Relaxed structures from a DFT study of Mn substituting for Al at the coincidence interface of Al-terminated θ-CuAl2(001) with O-terminated α-quartz SiO2(0001)

They can include metastable forms and reference structures, such as a clean host or a free molecule. Learned potentials proposed many of the starting structures, and made any amorphous part.

A slab (Al59Cu30MnO60Si25, net moment 5.5 μB), relaxed in r2SCAN with the first 33 atoms held:
175
Lattice="6.0007 6.0007 0 -12.0015 6.0007 0 0 0 34.44" pbc="T T F"
Si 0.973 8.276 14.96
Si -8.948 5.575 15.169
Si -3.844 6.82 15.224
Si -0.735 3.488 15.343
Si -7.188 10.127 15.366
O -0.461 8.734 15.455
O -10.153 6.341 15.935
O -2.442 6.659 16.078
O 3.544 3.689 16.25
O -8.274 4.513 16.232
O -5.091 6.608 16.162
O 2.003 7.923 16.155
O 0.512 3.317 16.334
O -2.027 3.926 16.295
Al -1.923 8.589 16.326
O -5.868 10.186 16.315
Al -11.251 5.637 17.222
Cu -9.641 8.009 17.177
Al -3.192 2.905 17.411
Al -2.028 5.475 17.397
Cu 2.129 6.307 17.576
Al 0.736 4.32 17.81
Al -5.433 6.169 17.845
Al 3.356 4.197 17.956
Al -7.807 4.883 18.028
Cu -5.854 8.768 18.124
Cu 0.384 1.928 18.578
Cu -5.693 3.621 18.627
Al 4.371 6.695 18.581
Al -0.073 6.829 18.58
Al -7.758 7.617 18.769
Cu -3.624 4.786 19.001
Al -4.044 9.908 18.999
O -8.612 7.801 6.538
O -3.508 9.715 6.499
O -0.246 0.686 6.577
O -3.265 3.974 6.569
O 1.542 5.704 6.676
O -10.895 6.517 7.417
O -6.269 7.83 7.606
O -2.167 4.124 7.743
O 2.669 5.831 7.821
Si -4.077 9.253 7.904
Si -7.91 7.767 7.987
Si -3.748 4.03 8.112
O -5.754 9.1 8.082
Si -0.336 0.579 8.187
Si 1.141 5.421 8.217
O -3.46 7.804 8.328
O -4.451 5.33 8.739
O -4.343 2.748 8.841
O 0.856 3.963 8.79
O -8.238 6.419 8.814
O 5.2 5.303 8.989
O -8.241 8.998 8.994
O -0.687 1.847 9.1
O 0.291 6.513 9.058
O -3.821 10.293 9.146
Si -3.896 6.704 9.4
Si -0.031 3.113 9.837
Si -7.515 10.151 9.838
Si -8.953 5.436 9.857
Si 0.897 7.781 9.877
O -2.597 6.332 10.293
O -1.212 4.041 10.401
O -5.058 7.265 10.375
O -0.262 8.587 10.65
O 3.324 4.898 10.688
O -7.795 4.748 10.752
O -9.933 6.253 10.875
O 1.951 7.187 10.943
O -6.461 9.518 10.898
O 0.878 2.592 11.073
Si -1.937 5.209 11.224
Si -5.686 8.237 11.476
Si -6.906 3.724 11.588
Si 2.695 5.965 11.696
Si -10.465 7.373 11.903
O -3.101 4.442 12.049
O -0.88 5.973 12.179
O -5.735 4.553 12.344
O -6.72 7.331 12.342
O -4.508 8.784 12.45
O 1.61 5.117 12.573
O 3.81 6.692 12.603
O -1.875 9.014 12.705
O -9.249 7.948 12.827
O 0.419 0.741 12.909
Si -4.311 4.619 13.086
Si 0.269 5.689 13.271
Si -3.316 9.238 13.383
Si -7.778 7.762 13.475
Si -1.004 0.797 13.673
O -4.025 6.045 13.836
O -9.486 4.76 13.882
O 0.762 7.034 13.977
O -7.144 9.104 14.12
O -4.252 3.468 14.194
O -0.4 4.7 14.351
O -1.114 2.176 14.515
O -7.862 6.651 14.663
O 4.765 5.63 14.765
O -3.393 8.397 14.838
Cu -1.884 8.47 18.866
Cu -9.754 6.349 19.194
Cu -1.037 4.28 19.509
Cu -4.091 7.402 19.537
Cu 2.045 7.7 19.586
Cu -7.022 10.367 19.697
Al -2.12 6.327 20.622
Al 0.957 5.442 20.76
Al -6.022 8.343 20.846
Al -0.153 2.322 20.899
Al 2.872 3.512 20.938
Al -5.119 5.408 20.861
Al -0.101 8.39 20.88
Al -3.099 3.507 21.042
Al 3.934 6.331 21.09
Al -7.944 6.361 21.057
Al -2.887 9.229 21.109
Al -4.902 11.175 21.15
Cu -10.061 7.376 21.889
Cu -1.015 4.411 21.997
Cu 1.937 7.406 22.042
Cu -6.992 4.364 22.094
Cu -4.045 7.325 22.085
Cu -7.011 10.335 22.123
Al 0.995 3.365 23.245
Al -3.058 5.342 23.235
Al -0.075 6.405 23.215
Al -8.02 8.291 23.228
Al -0.085 0.438 23.293
Al -1.971 2.329 23.29
Al -4.983 3.428 23.294
Al -9.064 5.284 23.31
Al 2.871 5.272 23.32
Al -6.073 6.397 23.309
Al -4.993 9.37 23.323
Al -1.964 8.286 23.382
Cu -1.054 4.402 24.415
Cu -10.009 7.312 24.423
Cu 1.951 7.342 24.446
Cu -7.022 4.349 24.526
Cu -4.049 7.348 24.5
Cu -7.062 10.316 24.499
Mn -0.096 2.294 25.571
Al 2.868 3.346 25.635
Al -3.056 3.389 25.619
Al 0.983 5.275 25.608
Al -1.992 6.397 25.641
Al 4.013 6.404 25.637
Al -4.976 5.284 25.676
Al -7.997 6.395 25.663
Al -6.106 8.292 25.679
Al -0.075 8.286 25.659
Al -3.108 9.412 25.689
Al -5.024 11.328 25.653
Cu -1.065 4.361 26.896
Cu -10.038 7.317 26.937
Cu 1.957 7.332 26.906
Cu -7.074 10.341 26.941
Cu -7.039 4.339 26.976
Cu -4.045 7.347 26.957
Al -1.958 2.273 27.848
Al 0.998 3.404 27.815
Al -0.142 0.442 27.861
Al -4.931 3.413 27.892
Al -9.144 5.247 27.909
Al -3.111 5.255 27.894
Al 2.847 5.262 27.887
Al -0.067 6.354 27.923
Al -6.152 6.458 27.893
Al -1.908 8.211 27.88
Al -8.01 8.285 27.923
Al -4.996 9.428 27.915

A slab (Al59Cu30MnO60Si25, net moment 5.6 μB), relaxed in r2SCAN with the first 33 atoms held:
175
Lattice="6.0007 6.0007 0 -12.0015 6.0007 0 0 0 34.44" pbc="T T F"
Si 0.973 8.276 14.96
Si -8.948 5.575 15.169
Si -3.844 6.82 15.224
Si -0.735 3.488 15.343
Si -7.188 10.127 15.366
O -0.461 8.734 15.455
O -10.153 6.341 15.935
O -2.442 6.659 16.078
O 3.544 3.689 16.25
O -8.274 4.513 16.232
O -5.091 6.608 16.162
O 2.003 7.923 16.155
O 0.512 3.317 16.334
O -2.027 3.926 16.295
Al -1.923 8.589 16.326
O -5.868 10.186 16.315
Al -11.251 5.637 17.222
Cu -9.641 8.009 17.177
Al -3.192 2.905 17.411
Al -2.028 5.475 17.397
Cu 2.129 6.307 17.576
Al 0.736 4.32 17.81
Al -5.433 6.169 17.845
Al 3.356 4.197 17.956
Al -7.807 4.883 18.028
Cu -5.854 8.768 18.124
Cu 0.384 1.928 18.578
Cu -5.693 3.621 18.627
Al 4.371 6.695 18.581
Al -0.073 6.829 18.58
Al -7.758 7.617 18.769
Cu -3.624 4.786 19.001
Al -4.044 9.908 18.999
O -8.616 7.805 6.537
O -3.514 9.715 6.499
O -0.244 0.694 6.579
O -3.26 3.974 6.57
O 1.527 5.703 6.672
O -10.893 6.521 7.419
O -6.273 7.826 7.607
O -2.166 4.119 7.749
O 2.659 5.831 7.813
Si -4.081 9.251 7.904
Si -7.915 7.766 7.986
Si -3.748 4.028 8.112
O -5.757 9.097 8.081
Si -0.335 0.579 8.188
Si 1.133 5.42 8.215
O -3.462 7.802 8.326
O -4.451 5.328 8.739
O -4.349 2.745 8.836
O 0.853 3.961 8.791
O -8.243 6.417 8.812
O 5.195 5.3 8.982
O -8.243 8.995 8.996
O -0.687 1.842 9.108
O 0.286 6.511 9.06
O -3.825 10.29 9.147
Si -3.896 6.703 9.399
Si -0.031 3.111 9.84
Si -7.515 10.15 9.836
Si -8.956 5.434 9.856
Si 0.894 7.779 9.875
O -2.595 6.331 10.29
O -1.213 4.038 10.406
O -5.056 7.263 10.376
O 3.326 4.898 10.689
O -0.261 8.586 10.652
O -7.798 4.746 10.75
O -9.935 6.251 10.875
O 1.953 7.186 10.938
O -6.459 9.519 10.895
O 0.88 2.592 11.075
Si -1.938 5.209 11.224
Si -5.686 8.237 11.475
Si -6.908 3.724 11.588
Si 2.695 5.966 11.694
Si -10.465 7.371 11.905
O -3.106 4.445 12.047
O -0.883 5.973 12.181
O -5.739 4.554 12.346
O -6.722 7.332 12.34
O -4.51 8.784 12.451
O 1.608 5.119 12.57
O 3.808 6.694 12.604
O -1.876 9.013 12.705
O -9.25 7.945 12.829
O 0.417 0.739 12.908
Si -4.313 4.619 13.085
Si 0.268 5.689 13.271
Si -3.316 9.238 13.383
Si -7.779 7.761 13.475
Si -1.005 0.797 13.673
O -4.027 6.045 13.836
O -9.486 4.76 13.883
O 0.761 7.034 13.977
O -7.144 9.104 14.121
O -4.252 3.468 14.193
O -0.4 4.7 14.351
O -1.114 2.176 14.515
O -7.86 6.65 14.663
O 4.764 5.63 14.765
O -3.393 8.397 14.839
Cu -1.881 8.476 18.867
Cu -9.75 6.35 19.203
Cu -1.031 4.258 19.511
Cu -4.076 7.395 19.529
Cu 2.04 7.696 19.583
Cu -7.021 10.361 19.688
Al -2.1 6.316 20.615
Al 0.957 5.425 20.749
Al -5.994 8.353 20.835
Al -0.177 2.279 20.901
Al 2.886 3.49 20.939
Al -5.116 5.422 20.877
Al -0.107 8.403 20.881
Al -3.11 3.509 21.031
Al 3.904 6.3 21.066
Al -7.934 6.395 21.092
Al -2.871 9.233 21.113
Al -4.888 11.154 21.159
Cu -10.066 7.369 21.911
Cu -1.014 4.388 21.994
Cu 1.921 7.396 22.029
Cu -6.987 4.386 22.112
Cu -4.023 7.325 22.086
Cu -7.009 10.322 22.111
Al -2.001 2.32 23.248
Al 1.02 3.376 23.192
Al -3.036 5.328 23.231
Al -0.066 6.387 23.206
Al -0.092 0.412 23.264
Al -4.988 3.437 23.293
Al -9.073 5.282 23.333
Al 2.88 5.281 23.313
Al -8.001 8.298 23.275
Al -6.062 6.424 23.353
Al -1.942 8.28 23.382
Al -4.995 9.35 23.356
Cu -1.007 4.34 24.403
Cu -10.059 7.331 24.435
Cu 1.96 7.361 24.433
Cu -7.034 4.344 24.544
Cu -3.982 7.308 24.505
Cu -7.064 10.374 24.494
Al -0.084 2.288 25.59
Al -3.082 3.418 25.594
Al 2.929 3.353 25.647
Al 1.028 5.288 25.59
Al -1.939 6.365 25.627
Al 3.995 6.412 25.636
Al -4.994 5.32 25.703
Al -7.995 6.424 25.662
Mn -6.08 8.29 25.67
Al -0.063 8.287 25.661
Al -3.103 9.371 25.712
Al -5.015 11.278 25.655
Cu -1.017 4.324 26.851
Cu -10.071 7.33 26.925
Cu 1.974 7.349 26.887
Cu -7.04 4.319 27.001
Cu -3.999 7.312 26.993
Cu -7.078 10.38 26.962
Al -0.158 0.456 27.883
Al -1.991 2.319 27.87
Al -4.907 3.432 27.886
Al 1.014 3.405 27.87
Al -3.044 5.236 27.896
Al -9.126 5.278 27.924
Al 2.836 5.267 27.873
Al 0.004 6.291 27.93
Al -6.176 6.478 27.876
Al -1.85 8.14 27.882
Al -8.003 8.289 27.902
Al -4.974 9.433 27.866

A slab (Al59Cu30MnO60Si25, net moment 5.8 μB), relaxed in r2SCAN with the first 33 atoms held:
175
Lattice="6.0007 6.0007 0 -12.0015 6.0007 0 0 0 34.44" pbc="T T F"
Si 0.973 8.276 14.96
Si -8.948 5.575 15.169
Si -3.844 6.82 15.224
Si -0.735 3.488 15.343
Si -7.188 10.127 15.366
O -0.461 8.734 15.455
O -10.153 6.341 15.935
O -2.442 6.659 16.078
O 3.544 3.689 16.25
O -8.274 4.513 16.232
O -5.091 6.608 16.162
O 2.003 7.923 16.155
O 0.512 3.317 16.334
O -2.027 3.926 16.295
Al -1.923 8.589 16.326
O -5.868 10.186 16.315
Al -11.251 5.637 17.222
Cu -9.641 8.009 17.177
Al -3.192 2.905 17.411
Al -2.028 5.475 17.397
Cu 2.129 6.307 17.576
Al 0.736 4.32 17.81
Al -5.433 6.169 17.845
Al 3.356 4.197 17.956
Al -7.807 4.883 18.028
Cu -5.854 8.768 18.124
Cu 0.384 1.928 18.578
Cu -5.693 3.621 18.627
Al 4.371 6.695 18.581
Al -0.073 6.829 18.58
Al -7.758 7.617 18.769
Cu -3.624 4.786 19.001
Al -4.044 9.908 18.999
O -8.616 7.802 6.537
O -3.51 9.715 6.497
O -0.257 0.678 6.575
O -3.264 3.974 6.569
O 1.55 5.706 6.678
O -10.902 6.514 7.409
O -6.27 7.833 7.604
O -2.167 4.126 7.745
O 2.673 5.834 7.828
Si -4.078 9.254 7.904
Si -7.911 7.77 7.985
Si -3.747 4.032 8.112
O -5.754 9.102 8.082
Si -0.339 0.578 8.186
Si 1.144 5.423 8.218
O -3.461 7.806 8.328
O -4.452 5.331 8.736
O -4.343 2.749 8.842
O 0.856 3.966 8.791
O -8.241 6.424 8.815
O 5.204 5.306 8.996
O -8.241 9.003 8.991
O -0.687 1.849 9.096
O 0.291 6.516 9.057
O -3.82 10.295 9.144
Si -3.896 6.704 9.399
Si -0.03 3.113 9.835
Si -7.514 10.152 9.839
Si -8.953 5.437 9.857
Si 0.897 7.782 9.876
O -2.595 6.33 10.29
O -1.212 4.039 10.403
O -5.057 7.263 10.376
O -7.793 4.747 10.748
O 3.324 4.898 10.691
O -0.26 8.586 10.652
O -9.932 6.25 10.878
O 1.952 7.186 10.942
O -6.462 9.516 10.899
O 0.88 2.589 11.07
Si -1.938 5.209 11.223
Si -5.686 8.235 11.477
Si -6.907 3.724 11.588
Si 2.694 5.965 11.696
Si -10.465 7.372 11.903
O -3.104 4.443 12.047
O -0.883 5.973 12.18
O -5.738 4.554 12.346
O -6.721 7.329 12.342
O -4.51 8.784 12.451
O 1.607 5.118 12.572
O 3.808 6.692 12.605
O -1.876 9.014 12.703
O -9.25 7.947 12.828
O 0.417 0.74 12.907
Si -4.311 4.619 13.085
Si 0.268 5.69 13.271
Si -3.317 9.238 13.383
Si -7.779 7.762 13.475
Si -1.004 0.797 13.673
O -4.025 6.045 13.836
O -9.486 4.76 13.883
O 0.761 7.034 13.977
O -7.144 9.104 14.12
O -4.251 3.468 14.193
O -0.401 4.701 14.351
O -1.114 2.177 14.515
O -7.862 6.651 14.663
O 4.765 5.63 14.766
O -3.392 8.397 14.839
Cu -1.884 8.473 18.867
Cu -9.749 6.345 19.189
Cu -1.032 4.27 19.514
Cu -4.084 7.397 19.54
Cu 2.038 7.699 19.58
Cu -7.024 10.355 19.69
Al -2.118 6.315 20.629
Al 0.945 5.436 20.754
Al -6.016 8.335 20.842
Al -0.18 2.294 20.903
Al 2.867 3.497 20.922
Al -5.124 5.416 20.868
Al -0.11 8.402 20.873
Al -3.105 3.506 21.029
Al 3.909 6.305 21.07
Al -7.954 6.367 21.069
Al -2.882 9.222 21.114
Al -4.9 11.163 21.142
Cu -10.08 7.371 21.902
Cu -1.021 4.392 22.005
Cu 1.911 7.401 22.028
Cu -6.998 4.369 22.113
Cu -4.044 7.322 22.104
Cu -7.017 10.312 22.109
Al 1.01 3.382 23.212
Al -3.046 5.337 23.248
Al -0.081 6.393 23.224
Al -8.034 8.292 23.239
Al -0.097 0.409 23.268
Al -2 2.319 23.263
Al -4.99 3.442 23.294
Al -9.074 5.294 23.326
Al 2.881 5.279 23.309
Al -6.075 6.402 23.338
Al -4.98 9.363 23.325
Al -1.968 8.289 23.408
Cu -1.012 4.351 24.422
Cu -10.056 7.352 24.433
Cu 1.962 7.365 24.425
Cu -4.039 7.342 24.533
Cu -7.033 10.33 24.479
Cu -7.031 4.361 24.556
Al -0.094 2.29 25.621
Al -3.09 3.427 25.595
Al 2.904 3.396 25.634
Al 1.025 5.311 25.612
Al -1.964 6.359 25.64
Al 3.978 6.37 25.642
Al -4.987 11.297 25.633
Al -5.008 5.325 25.738
Al -8.032 6.424 25.668
Al -6.101 8.294 25.683
Al -0.079 8.292 25.652
Al -3.07 9.386 25.752
Cu -1.027 4.293 26.881
Cu -10.104 7.357 26.921
Cu 1.937 7.373 26.856
Cu -7.033 10.326 26.897
Cu -7.046 4.343 27.035
Cu -4.037 7.341 27.016
Al -0.163 0.384 27.877
Al -2.015 2.251 27.856
Al -4.904 3.442 27.889
Al 1.116 3.52 27.876
Al -3.038 5.246 27.918
Al -9.145 5.325 27.937
Al -6.286 6.569 27.895
Al -1.78 8.065 27.872
Al -4.96 9.466 27.91
Mn 2.968 5.389 28.037
Al 0.102 6.194 28.041
Al -8.151 8.435 28.011

A slab (Al59Cu30MnO60Si25, net moment 5.8 μB), relaxed in r2SCAN with the first 33 atoms held:
175
Lattice="6.0007 6.0007 0 -12.0015 6.0007 0 0 0 34.44" pbc="T T F"
Si 0.973 8.276 14.96
Si -8.948 5.575 15.169
Si -3.844 6.82 15.224
Si -0.735 3.488 15.343
Si -7.188 10.127 15.366
O -0.461 8.734 15.455
O -10.153 6.341 15.935
O -2.442 6.659 16.078
O 3.544 3.689 16.25
O -8.274 4.513 16.232
O -5.091 6.608 16.162
O 2.003 7.923 16.155
O 0.512 3.317 16.334
O -2.027 3.926 16.295
Al -1.923 8.589 16.326
O -5.868 10.186 16.315
Al -11.251 5.637 17.222
Cu -9.641 8.009 17.177
Al -3.192 2.905 17.411
Al -2.028 5.475 17.397
Cu 2.129 6.307 17.576
Al 0.736 4.32 17.81
Al -5.433 6.169 17.845
Al 3.356 4.197 17.956
Al -7.807 4.883 18.028
Cu -5.854 8.768 18.124
Cu 0.384 1.928 18.578
Cu -5.693 3.621 18.627
Al 4.371 6.695 18.581
Al -0.073 6.829 18.58
Al -7.758 7.617 18.769
Cu -3.624 4.786 19.001
Al -4.044 9.908 18.999
O -8.619 7.802 6.538
O -3.511 9.714 6.497
O -0.249 0.691 6.579
O -3.263 3.978 6.57
O 1.54 5.706 6.675
O -10.896 6.524 7.418
O -6.273 7.832 7.602
O -2.167 4.125 7.748
O 2.667 5.833 7.821
Si -4.079 9.252 7.903
Si -7.914 7.769 7.986
Si -3.749 4.031 8.113
O -5.756 9.1 8.081
Si -0.338 0.581 8.189
Si 1.139 5.422 8.216
O -3.462 7.803 8.326
O -4.453 5.329 8.74
O -4.346 2.747 8.838
O 0.853 3.963 8.788
O -8.243 6.423 8.815
O 5.203 5.304 8.99
O -8.243 9.002 8.992
O -0.691 1.848 9.104
O 0.289 6.513 9.058
O -3.821 10.292 9.144
Si -3.896 6.704 9.399
Si -0.031 3.113 9.837
Si -7.515 10.153 9.837
Si -8.955 5.436 9.857
Si 0.895 7.781 9.875
O -2.596 6.332 10.29
O -1.21 4.041 10.406
O -5.058 7.266 10.375
O -0.262 8.587 10.649
O -7.795 4.748 10.749
O 3.324 4.903 10.686
O -9.935 6.248 10.877
O 1.951 7.189 10.942
O -6.464 9.517 10.898
O 0.883 2.591 11.07
Si -1.938 5.211 11.225
Si -5.687 8.237 11.476
Si -6.908 3.724 11.587
Si 2.693 5.967 11.695
Si -10.466 7.372 11.903
O -3.104 4.444 12.047
O -0.884 5.976 12.182
O -5.738 4.553 12.345
O -6.721 7.33 12.341
O -4.511 8.786 12.45
O 1.606 5.118 12.569
O 3.806 6.693 12.606
O -1.877 9.014 12.703
O -9.25 7.946 12.828
O 0.416 0.741 12.906
Si -4.312 4.619 13.085
Si 0.268 5.69 13.271
Si -3.317 9.238 13.383
Si -7.779 7.761 13.475
Si -1.006 0.797 13.673
O -4.026 6.044 13.836
O -9.486 4.76 13.883
O 0.762 7.033 13.978
O -7.145 9.104 14.12
O -4.252 3.468 14.193
O -0.4 4.7 14.351
O -1.115 2.176 14.516
O -7.861 6.651 14.663
O 4.765 5.63 14.765
O -3.393 8.397 14.838
Cu -1.886 8.471 18.866
Cu -9.752 6.348 19.195
Cu -1.036 4.266 19.509
Cu -4.09 7.398 19.54
Cu 2.034 7.693 19.585
Cu -7.024 10.353 19.694
Al -2.12 6.315 20.621
Al 0.945 5.438 20.753
Al -6.016 8.334 20.849
Al -0.197 2.283 20.896
Al 2.873 3.503 20.921
Al -5.117 5.409 20.875
Al -0.109 8.399 20.877
Al -3.107 3.504 21.028
Al 3.895 6.292 21.072
Al -7.946 6.364 21.065
Al -2.881 9.215 21.112
Al -4.897 11.155 21.144
Cu -10.075 7.37 21.882
Cu -1.02 4.401 21.995
Cu 1.918 7.401 22.036
Cu -6.995 4.366 22.112
Cu -4.042 7.32 22.105
Cu -7.013 10.318 22.116
Al 1.011 3.381 23.177
Al -3.054 5.333 23.242
Al -0.07 6.402 23.224
Al -8.018 8.294 23.234
Al -0.094 0.412 23.265
Al -1.998 2.322 23.259
Al -4.987 3.432 23.301
Al -9.065 5.279 23.317
Al 2.884 5.276 23.333
Al -6.066 6.396 23.34
Al -4.984 9.36 23.334
Al -1.96 8.289 23.408
Cu -1.02 4.354 24.399
Cu -10.046 7.336 24.397
Cu 1.971 7.351 24.443
Cu -4.032 7.342 24.536
Cu -7.044 10.33 24.497
Cu -7.02 4.356 24.557
Al -0.05 2.322 25.598
Al -3.083 3.426 25.593
Al 2.885 3.374 25.628
Al 1.013 5.295 25.612
Al -7.988 6.424 25.64
Al -1.956 6.391 25.622
Al -4.975 11.292 25.622
Al -5.001 5.319 25.741
Al 4.023 6.402 25.65
Al -6.094 8.327 25.705
Al -0.034 8.286 25.676
Al -3.062 9.378 25.753
Cu -1.035 4.366 26.829
Cu -10.018 7.33 26.856
Cu 2.026 7.35 26.903
Cu -7.04 10.399 26.94
Cu -7.014 4.329 27.034
Cu -4.042 7.36 27.022
Al -1.915 2.33 27.85
Al -0.06 0.461 27.868
Al -4.881 3.404 27.917
Al 2.8 5.196 27.884
Al -9.122 5.295 27.903
Al -3.063 5.252 27.888
Al -6.278 6.577 27.894
Al -1.764 8.071 27.873
Al -4.979 9.482 27.937
Mn 0.95 3.335 28
Al 0.111 6.199 28.035
Al -8.143 8.443 28.007

A slab (Al59Cu30MnO60Si25, net moment 5.5 μB), relaxed in r2SCAN with the first 33 atoms held:
175
Lattice="6.0007 6.0007 0 -12.0015 6.0007 0 0 0 34.44" pbc="T T F"
Si 0.973 8.276 14.96
Si -8.948 5.575 15.169
Si -3.844 6.82 15.224
Si -0.735 3.488 15.343
Si -7.188 10.127 15.366
O -0.461 8.734 15.455
O -10.153 6.341 15.935
O -2.442 6.659 16.078
O 3.544 3.689 16.25
O -8.274 4.513 16.232
O -5.091 6.608 16.162
O 2.003 7.923 16.155
O 0.512 3.317 16.334
O -2.027 3.926 16.295
Al -1.923 8.589 16.326
O -5.868 10.186 16.315
Al -11.251 5.637 17.222
Cu -9.641 8.009 17.177
Al -3.192 2.905 17.411
Al -2.028 5.475 17.397
Cu 2.129 6.307 17.576
Al 0.736 4.32 17.81
Al -5.433 6.169 17.845
Al 3.356 4.197 17.956
Al -7.807 4.883 18.028
Cu -5.854 8.768 18.124
Cu 0.384 1.928 18.578
Cu -5.693 3.621 18.627
Al 4.371 6.695 18.581
Al -0.073 6.829 18.58
Al -7.758 7.617 18.769
Cu -3.624 4.786 19.001
Al -4.044 9.908 18.999
O -8.611 7.802 6.538
O -3.505 9.716 6.499
O -0.25 0.681 6.574
O -3.263 3.975 6.57
O 1.537 5.707 6.673
O -10.897 6.513 7.413
O -6.267 7.83 7.606
O -2.166 4.126 7.745
O 2.667 5.831 7.816
Si -4.077 9.254 7.904
Si -7.908 7.767 7.986
Si -3.747 4.032 8.113
O -5.754 9.102 8.077
Si -0.337 0.578 8.185
Si 1.139 5.423 8.215
O -3.46 7.806 8.328
O -4.452 5.331 8.738
O -4.342 2.748 8.842
O 0.855 3.965 8.79
O -8.238 6.419 8.813
O 5.196 5.305 8.99
O -8.239 8.997 8.995
O -0.685 1.847 9.097
O 0.29 6.515 9.057
O -3.822 10.295 9.145
Si -3.896 6.705 9.399
Si -0.03 3.113 9.835
Si -7.516 10.151 9.839
Si -8.953 5.437 9.857
Si 0.898 7.781 9.877
O -2.596 6.331 10.291
O -1.212 4.039 10.402
O -5.058 7.266 10.374
O -7.795 4.747 10.75
O 3.322 4.896 10.689
O -0.26 8.587 10.651
O -9.931 6.252 10.876
O 1.952 7.185 10.943
O -6.46 9.519 10.899
O 0.88 2.591 11.071
Si -1.937 5.209 11.223
Si -5.686 8.237 11.476
Si -6.906 3.724 11.588
Si 2.694 5.964 11.697
Si -10.465 7.373 11.903
O -3.102 4.443 12.048
O -0.88 5.972 12.178
O -5.736 4.554 12.345
O -6.721 7.331 12.341
O -4.509 8.783 12.45
O 1.609 5.117 12.574
O 3.809 6.69 12.604
O -1.875 9.014 12.704
O -9.25 7.948 12.828
O 0.418 0.741 12.907
Si -4.311 4.619 13.085
Si 0.268 5.689 13.272
Si -3.316 9.238 13.383
Si -7.779 7.762 13.474
Si -1.004 0.797 13.673
O -4.025 6.044 13.836
O -9.486 4.76 13.882
O 0.761 7.034 13.977
O -7.144 9.104 14.12
O -4.252 3.468 14.193
O -0.401 4.702 14.352
O -1.114 2.177 14.514
O -7.862 6.651 14.662
O 4.766 5.63 14.765
O -3.393 8.397 14.838
Cu -1.885 8.474 18.87
Cu -9.753 6.345 19.189
Cu -1.039 4.272 19.506
Cu -4.091 7.402 19.535
Cu 2.033 7.696 19.59
Cu -7.03 10.36 19.691
Al -2.128 6.31 20.628
Al 0.928 5.449 20.773
Al -6.032 8.336 20.837
Al -0.206 2.285 20.889
Al 2.855 3.513 20.91
Al -5.129 5.412 20.864
Al -0.116 8.389 20.888
Al -3.118 3.515 21.043
Al 3.878 6.309 21.067
Al -7.958 6.362 21.061
Al -2.888 9.212 21.121
Al -4.901 11.162 21.141
Cu -10.086 7.379 21.878
Cu -1.029 4.39 21.996
Cu 1.894 7.406 22.049
Cu -7.002 4.358 22.106
Cu -4.062 7.321 22.087
Cu -7.026 10.328 22.105
Al -0.099 0.419 23.25
Al 1.011 3.385 23.177
Al -8.042 8.308 23.215
Al -2.006 2.328 23.254
Al -4.98 3.459 23.306
Al -9.071 5.291 23.314
Al 2.865 5.295 23.321
Al -3.03 5.361 23.279
Al -6.09 6.412 23.308
Al -0.1 6.393 23.256
Al -5.001 9.381 23.312
Al -1.976 8.273 23.42
Cu -0.989 4.319 24.415
Cu -10.05 7.346 24.408
Cu -7.016 4.384 24.537
Cu -4.091 7.387 24.503
Cu 1.974 7.385 24.453
Cu -7.056 10.353 24.48
Al -0.07 2.293 25.594
Al 2.882 3.398 25.611
Al -3.053 3.456 25.614
Al 0.989 5.337 25.62
Al -8.007 6.435 25.645
Mn -1.961 6.419 25.608
Al 4.008 6.415 25.632
Al -4.994 11.309 25.626
Al -4.964 5.339 25.693
Al -6.121 8.332 25.68
Al -0.073 8.309 25.679
Al -3.076 9.399 25.706
Cu -0.997 4.326 26.893
Cu -10.055 7.357 26.891
Cu 1.991 7.381 26.915
Cu -7.061 10.376 26.919
Cu -7.021 4.38 26.995
Cu -4.07 7.395 26.982
Al -3.054 5.299 27.833
Al -0.099 0.415 27.882
Al -1.928 2.283 27.866
Al 1.041 3.423 27.875
Al -4.903 3.462 27.905
Al -9.125 5.302 27.897
Al 2.856 5.285 27.866
Al -0.076 6.393 27.89
Al -6.199 6.529 27.892
Al -1.9 8.215 27.869
Al -8.06 8.36 27.92
Al -4.981 9.487 27.909
